DFT results

Q: What does PBE give for PbSi3C2Ge2 (Cmm2) (-2% uniaxial deformation along [001])?
A: The volume per atom is 17.2 Å³/atom.

Q: What does PET-OMAD-S (machine-learned potential) give for Sn2ZrTiO6 (P4/mmm)?
A: The volume per atom is 13.0 Å³/atom.